First-principles data

Crystal, Case, Method, Result
polar orthorhombic (Pca21) Hf0.5Zr0.5O2 with Al on 6.25% of the cation sites and compensating vacancies on 1.56% of the O sites, "film orientation (111), biaxial strain 0%, one Hf15Zr15Al2O63 SQS, switching path: uniform, via Pbcm, oxygen through the cation planes", r2SCAN+rVV10, volume per cation site (at the transition state) 32.61 Å³; theoretical band gap (at the transition state) 3.78 eV
polar orthorhombic (Pca21) ZrO2 with Y on 6.25% of the cation sites and compensating vacancies on 1.56% of the O sites, "film orientation (001), biaxial strain +1%, one Zr30Y2O63 SQS, switching path: uniform, via Pbcm, oxygen through the cation planes", r2SCAN+rVV10, volume per cation site (at the transition state) 33.77 Å³; theoretical band gap (at the transition state) 3.51 eV
"h-BN-like Al0.83Sc0.17N with 2.08% Y substitution on the cation sublattice, layers constrained to be planar", "fully relaxed, single Al39Sc8YN48 SQS", r2SCAN+rVV10, volume per cation site 20.90 Å³; c/a ratio 1.254
O-deficient t-Hf0.5Zr0.5O2 (P42/nmc) with 6.25% of O sites vacant and uncompensated, "fully relaxed, single Hf16Zr16O60 SQS", r2SCAN+rVV10, volume per cation site 32.99 Å³
"HfO2:Ce (Pca2₁, Ce on 6.25% of cation sites)", "epitaxially strained to the (111) plane of the polar phase at 0% biaxial strain, in its own lowest-energy orientation, single Hf30Ce2O64 SQS", r2SCAN+rVV10, volume per cation site 33.64 Å³; mean in-plane stress (positive if tensile) 0.3 GPa
wurtzite Al0.75Sc0.25N with Ge on 18.8% of the cation sites and compensating vacancies on 6.25% of the cation sites, "stress-free, one quasi-random Al24Sc12Ge9N48 cell, uniform polarization reversal through the layered hexagonal structure", r2SCAN+rVV10, volume per cation site (at the transition state) 21.67 Å³; c/a ratio (at the transition state) 1.276; theoretical band gap (at the transition state) 2.42 eV
wurtzite-structure AlN containing 8.33 at.% boron and 8.33 at.% lanthanum relative to total cations, "fully relaxed, single Al40B4La4N48 SQS", r2SCAN+rVV10, volume per cation site 21.61 Å³; c/a ratio 1.573; mean internal parameter u 0.3813
wurtzite ZnO containing 16.7 at.% magnesium relative to total cations, "(0001) film with ε_xx = ε_yy = +1% in the film plane, one Zn40Mg8O48 SQS supercell, all dipoles reversed together via the layered hexagonal structure", r2SCAN+rVV10, volume per cation site (at the transition state) 21.63 Å³; c/a ratio (at the transition state) 1.437; theoretical band gap (at the transition state) 1.91 eV
wurtzite GaN containing 8.33 at.% indium relative to total cations, "cell relaxed to zero stress, single Ga44In4N48 SQS, lowest-energy polarization inversion path found with no imposed uniformity, 48 f.u.", r2SCAN+rVV10, volume per cation site (at the transition state) 23.80 Å³; c/a ratio (at the transition state) 1.642; theoretical band gap (at the transition state) 1.93 eV
"Hf0.5Zr0.5O2:Ge (Pca2₁, Ge on 6.25% of cation sites)", "film orientation (001), -3% biaxial strain, Hf15Zr15Ge2O64 simulation cell, one quasi-random structure", r2SCAN+rVV10, volume per cation site 32.15 Å³; mean polar displacement of the anions from their fluorite sites 0.284 Å; mean in-plane stress (positive if tensile) -13.3 GPa
anion-substituted rock-salt Ga0.75Sc0.25N with O on 12.5% of the anion sublattice and compensating vacancies on 4.17% of the cation sublattice, "fully relaxed, single Ga34Sc12N42O6 SQS", r2SCAN+rVV10, volume per cation site 19.71 Å³
HfO2 in the polar orthorhombic Pca2_1 phase, (001) thin film under 0% biaxial strain, r2SCAN+rVV10, volume per cation site 33.10 Å³; mean polar displacement of the anions from their fluorite sites 0.287 Å; mean in-plane stress (positive if tensile) 0.1 GPa
wurtzite-structure GaN containing 2.08 at.% lithium and 4.17 at.% zirconium relative to total cations, "zero stress, one Ga45Zr2LiN48 SQS supercell, coherent switching path through the planar layered-hexagonal structure", r2SCAN+rVV10, volume per cation site (at the transition state) 22.46 Å³; c/a ratio (at the transition state) 1.417; theoretical band gap (at the transition state) 1.80 eV